Computed values

Q: What does scalar-relativistic PBE0 give for an isolated pair of neutral Be and K atoms (lowest electronic state found, head-on collision, by centre-of-mass energy) (remark: not checked against measurements)?
A: The minimum approach distance at an energy of 1000 eV is 0.2761 Å and the minimum approach distance at an energy of 3000 eV is 0.1518 Å.

Q: What does r2SCAN+rVV10 give for a free-standing (001) film of 4 cation layers cut from monoclinic (P21/c) ZrO2 (in-plane lattice relaxed, with areas as cut, bare) (remark: not checked against measurements; the film left that phase as it relaxed, and what it became depends on the search)?
A: The lower principal in-plane strain from the bulk's lattice (positive if tensile) is -8.23 %, the higher principal in-plane strain from the bulk's lattice (positive if tensile) is 6.33 % and the energy gained by relaxing the in-plane lattice is 235.2 meV per cation.

Q: What does HSE06 on r2SCAN geometries give for an O atom (bonded to 3 In and 2 Zn at 2.04 to 2.56 Å) in amorphous In-Ga-Zn oxide (In:Ga:Zn = 5:1:3) (defect-free, quenched sample 2) (remark: such values missed their lab check; a learned potential made the glass)?
A: The ¹⁷O quadrupolar coupling constant C_Q is 0.93 MHz.

Task: estimate the scalar-relativistic Hartree-Fock result for an isolated neutral Br–Ru atom pair (most stable electronic state found, E = 0 for the dissociated atoms) (remark: not checked against measurements).
Answer: energy relative to the separated atoms at R = 0.3 Å 9535.3 eV, energy relative to the separated atoms at R = 0.35 Å 6371.4 eV, energy relative to the separated atoms at R = 0.4 Å 4478.3 eV, energy relative to the separated atoms at R = 0.45 Å 3234.3 eV, energy relative to the separated atoms at R = 0.5 Å 2300.7 eV and energy relative to the separated atoms at R = 0.6 Å 1245.0 eV

Q: What does harmonic transition-state theory on r2SCAN+rVV10//rev-vdW-DF2 give for the reaction SiI3OC(CH3)(CHC(CH3)(O))* → acac* + SiI3* on Si-terminated PtSi(011) (axes b < a < c) (acac: acetylacetonate) (remark: the same calculation in rev-vdW-DF2 missed its lab check on barriers; a pose with a barely broken bond is lower; only an estimate, as no saddle converged)?
A: The log10 of the reverse rate constant in s⁻¹ at 300 °C, per site at unit coverages is -1.6.

Q: What does rev-vdW-DF2 give for Sb_Si in TaSi2(10-12) (Si-terminated, top-plane site) (remark: this method missed its lab check on pure metals)?
A: The ΔE for host + SbH3(g) → host with Sb in place of one Si + 3/2 H2(g) + Si(s) is -2.00 eV and the segregation energy E_seg with respect to the same type of site at a depth of 4.2 Å (negative if this site is favoured) is -2.20 eV.

Q: What does rev-vdW-DF2 give for the adsorbate cyclo[C(CH)CCHCHCH] on an Al3Sc(111) slab with Al and Sc both in the terminating layer?
A: The q_Bader(ads) is -2.71 e, the Δφ on adsorption at 1.16 nm² per adsorbate is -0.18 eV and the largest harmonic frequency of the adsorbed species is 3126 1/cm.

Q: What does B3LYP-D4/C-PCM give for the third transition state in the aqueous cleavage of the Si-N bond of Si(OSiH3)2(NH2)-NHSiH3 (a cluster model of silicon oxynitride) by HF2⁻ (3 further explicit waters, etchant at 1 mol/L, associative path; at this point: H transfer)?
A: The r(Si–N_leaving) is 1.904 Å and the magnitude of the imaginary wavenumber is 1004 1/cm.

Task: estimate the HSE06 ΔSCF on r2SCAN geometries result for a Zn atom (neighbours O at 1.94, 1.98 and 1.98 Å; H at 1.61 Å; nearest metal Zn at 2.82 Å; 1.61 Å from the defect) at interstitial H (charge -1; as H on metal; nearest metals Zn at 1.6 Å, Zn at 1.7 Å, In at 2.6 Å, Ga at 2.9 Å and Zn at 3.2 Å) in amorphous In-Ga-Zn-O (In:Ga:Zn = 2:1:1) (remark: not checked against measurements; a learned potential made the glass; usually not the lowest form at this charge; includes a lasting rearrangement of the glass; without the cell's charged background, about 0.2 eV higher per unit of positive charge).
Answer: Zn 2p chemical shift in binding energy, referenced to the average of all Zn sites in the defect-free film 0.27 eV

Q: What does r2SCAN+rVV10//rev-vdW-DF2 give for Ta(N(CH3)2)4(NH2) adsorbed on N-terminated ε-TaN(10-11) (remark: the same calculation in rev-vdW-DF2 missed its lab check; some starts fell apart, so it may be short-lived)?
A: The ΔEf [Ta(s), CH4(g), NH3(g), H2(g) reference] is 3.02 eV.

Q: What does CCSD(T)//ωB97X-D3(BJ) give for the unimolecular decomposition of LaCl2Br(g) to LaCl2(g) and Br(g) (remark: not checked against measurements)?
A: The bond dissociation energy at 0 K is 4.64 eV.

Q: What does DLPNO-CCSD(T)/CBS//B3LYP-D4 plus ωB97M-V/SMD solvation give for the conversion of [SiH(OH)(BH3)(SiH3)]⁻ and H2O2 to [Si(OH)2(BH3)(SiH3)]⁻ and H2O in water (1 M undissociated species in pure water, implicit solvent only) (remark: checked against only a few measurements)?
A: The free energy of reaction ΔGr (T = 25 °C) is -443.2 kJ mol⁻¹.

Q: What does DD-PBE0 give for O interstitial defect in amorphous InGaZnO4, cooling rate = 3 K/ps (at a site where it rests at charge 0 as a peroxide ion, with O bonded to Zn at 2.08 Å, Ga at 2.20 Å, Zn at 2.21 Å, and O bonded to Ga at 1.93 Å, In at 2.20 Å) (remark: a learned potential made the glass; not checked against measurements, and a related check on crystals missed; one site in one model)?
A: The (0/2-) defect level below the bottom of the conduction band is 1.10 eV and the (0/2-) defect level above the top of the valence band is 2.33 eV.

Task: estimate the PBEsol result for interstitial F in Au in Fm-3m (in the lowest form on its migration path) (remark: this method missed its lab check).
Answer: relaxation volume ΔV_rel 17.8 Å^3

Task: estimate the r2SCAN-D4//ωB97X-D3(BJ) result for gaseous Si(GeH3)Cl3 (name: trichloro(germyl)silane) (remark: this method's mean absolute error is over its lab check's limit).
Answer: IP_vert 10.13 eV

Q: What does r2SCAN-D4/SMD//B3LYP-D4 give for Zr-O bond scission in Zr(OH)3-OSi(OH)3 (Zr silicate cluster model) by H2O2 in water without O-O bond cleavage (plus 3 explicit H2O, etchant conc. 1 M, route beginning with attachment of the incoming group to the metal) (remark: this method missed its lab check; includes the metal's uptake of water; the metal may hold too few waters; forms with a further bridge, which can be much lower, were left out)?
A: The third-intermediate free energy relative to infinitely separated reactants (non-water ligand added to the metal, bond still intact, T = 25 °C) is -33.9 kJ mol⁻¹, the fourth transition-state free energy with respect to infinitely separated reactants (zirconium–oxygen bond cleavage, 25 °C) is -21.3 kJ mol⁻¹ and the ΔG of the product complex vs. separated reactants (25 °C) is -30.5 kJ mol⁻¹.

Q: What does DD-PBE0 on HSE06 geometries give for Ge_N in aluminum nitride (AlN) (charge 0, spin 1/2, about C1 symmetry, nucleus: Al with 3 N at 1.85 to 1.89 Å and 1 Ge at 2.27 Å, 2.27 Å from the atom with the most spin)?
A: The quadrupole coupling constant CQ(²⁷Al) is 5.39 MHz and the spin density integrated over the atom's Voronoi cell is 0.096 electrons.

Q: What does ωB97M-V//PBE0-D3(BJ) give for the gas-phase reaction Ir(MeCp)(cod) → Ir(cod) + MeCp (cod: 1,5-cyclooctadiene) (remark: not checked against measurements)?
A: The reaction enthalpy at 298 K is 476.9 kJ mol⁻¹.

Task: estimate the r2SCAN+rVV10 result for pseudomorphic Au on Al(111) (1 monolayer).
Answer: surface work function 4.95 eV, d_min between first-ML atoms and substrate Al 2.72 Å, absolute Hirshfeld spin moment per atom of the top layer 0.00 Bohr magnetons and top-layer d-band centroid relative to the Fermi energy -4.55 eV

Task: estimate the rev-vdW-DF2 result for the reaction CCOH* → CCO* + H* on Cu(111) (remark: this method missed its lab check).
Answer: activation energy from the adsorbed reactant 0.59 eV

Q: What does HSE06 give for Ir on Hf's site in monoclinic HfO2 in P21/c (in its lowest form at each charge) (remark: not checked against measurements)?
A: The relaxation volume ΔV_rel of the 0 charge state is -1.6 Å^3.

Q: What does CCSD(T)//ωB97X-D3(BJ) give for gaseous OsBr3 (name: osmium tribromide) (remark: not checked against measurements)?
A: The IP_vert is 8.87 eV, the adiabatic IP is 8.44 eV, the vertical first electron affinity is 2.75 eV, the adiabatic electron affinity EA_ad is 3.17 eV and the vertical photodetachment energy of the anion is 3.66 eV.

Task: estimate the HSE06 result for a Si dangling bond (backed by three O) near the interface of SiO2 on Si(001) under 1.5% biaxial tension (3.6 angstroms inside the SiO2 (amorphous) from interface 2) (remark: one site in one model).
Answer: net spin moment, q = -1 0.00 Bohr magnetons, d(Si–O), shortest bond of the Si atom, q = -1 1.733 Å and intrinsic atomic orbital charge, Si atom, q = -1 0.84 e

Q: What does LAK on r2SCAN geometries give for an In atom (bonded to 6 O; to 5 O without the defect; 3.38 Å from the defect) at an O vacancy holding one H (charge +1; as H on metal; the missing O was bonded to 3 In and 1 Ga; nearest metals Ga at 1.7 Å, In at 2.2 Å, In at 2.5 Å, Ga at 3.3 Å and In at 3.4 Å) in indium gallium oxide (amorphous, 3 In per 1 Ga) (remark: such values missed their lab check, which had only other elements; a learned potential made the glass)?
A: The ¹¹⁵In NMR quadrupolar coupling parameter C_Q is -242 MHz.

Q: What does r²SCAN give for a nearest-neighbor V_O–C_O pair in ordered Hf0.5Zr0.5O2 in Pc, No. 7 (orthorhombic (polar), alternating (001) atomic layers of Hf and Zr, defect charge 0, site 1 bond lengths O–Zr 2.03–2.16 Å (×2) and O–Hf 2.13 Å (×1), site 2 bond lengths O–Zr 2.04–2.16 Å (×2) and O–Hf 2.13 Å (×1))?
A: The Bader partial charge q on one hafnium atom lying 3.0 Å from the defect center is 2.53 e, the Bader partial charge q on one oxygen atom lying 3.0 Å from the defect center is -1.36 e, the Bader partial charge q on one oxygen atom lying 3.1 Å from the defect center is -1.33 e, the Bader partial charge q on one oxygen atom lying 3.2 Å from the defect center is -1.34 e, the Bader partial charge q on one oxygen atom lying 3.3 Å from the defect center is -1.34 e and the Bader partial charge q on one zirconium atom lying 3.3 Å from the defect center is 2.62 e.

Q: What does r²SCAN give for F_O in amorphous In-Ga-Zn-O (In:Ga:Zn = 2:3:1) (O site, original bond lengths Ga–O 1.86 Å, Zn–O 2.05 Å, In–O 2.10 and 2.30 Å) (remark: a learned potential made the glass; not checked against measurements; one site in one model)?
A: The (+/-) defect level below the bottom of the conduction band is -1.26 eV.

Q: What does optB86b-vdW on r2SCAN geometries give for neutral V_Ti in pentatitanium trisilicide (Ti5Si3) in P6_3/mcm, No. 193 (element-rich limits at μi = μi(pure element) or where a vacancy formation energy reaches zero, other compounds neglected) (remark: not checked against measurements)?
A: The defect formation energy (Ti-rich) is 2.82 eV and the defect formation energy (Si-rich) is 1.58 eV.

Task: estimate the PBE0-D3(BJ)//ωB97X-D3(BJ) result for the gas-phase dissociative electron attachment e⁻ + As(OMe)2 → As(OMe) + OCH3⁻ (remark: not checked against measurements).
Answer: thermochemical onset at 0 K 1.50 eV

Q: What does r²SCAN give for a Zn atom (bonded to 4 O; 3.26 Å from the defect) at an O vacancy holding one H (charge +1; as H on metal; the missing O was bonded to 2 In and 2 Zn; nearest metals Zn at 2.0 Å, Zn at 2.1 Å, In at 2.1 Å, In at 2.4 Å and Zn at 3.4 Å) in indium zinc oxide (amorphous, 1 In per 2 Zn) (remark: such values missed their lab check; a learned potential made the glass)?
A: The ⁶⁷Zn quadrupolar coupling constant C_Q is 22.5 MHz and the quadrupolar asymmetry parameter ηQ is 0.52.

Task: estimate the ωB97M-V//r2SCAN+rVV10 result for the reaction N-H* + Ru(tmm)(CO)3 → N-Ru(CO)3(tmm·H)* (Ru(tmm)(CO)3 = tricarbonyl(trimethylenemethane)ruthenium) at a full inhibitor layer of trichloro(propyl)silane (bound by Si(nPr)Cl3 + H* → SiC3H7Cl2* + HCl; 2.6 per nm²) on amorphous Si3N4 with 4.3 NH2 and 4.3 NH per nm² (1.16 nm² cell) (remark: not checked against measurements; its edge-sharing tetrahedra may be unusually reactive; one patch of a glass that a learned potential made; the slab has a lower form).
Answer: E(adsorbed products) − E(separated reactants) 2.06 eV

Q: What does HSE06 on r2SCAN geometries give for a Zn atom (bonded to 5 O; 2.53 Å from the defect) at interstitial H (charge -1; as a hydroxyl; nearest metals In at 2.3 Å, In at 2.5 Å, Zn at 2.5 Å, In at 2.6 Å and In at 2.8 Å) in amorphous In-Ga-Zn oxide (In:Ga:Zn = 4:2:3) (remark: such values missed their lab check; a learned potential made the glass; metals trap two of the electrons, and in HSE06 such forms are almost never as stable as charge +1)?
A: The ⁶⁷Zn quadrupolar coupling constant C_Q is -14.5 MHz.

Q: What does TASK give for an N vacancy near the interface of SiO2 on Si3N4 (within a-Si3N4, 3.1 Å beyond interface 1, first shell of 3 Si) (remark: one site in one model; a metastable level in HSE06; a nearby site is lower; a lower state of another sort isn't counted; not converged with the cell's size; the same calculation in HSE06 missed its lab check)?
A: The (-2/-3) charge transition level above the VBM of amorphous Si3N4 is 2.18 eV.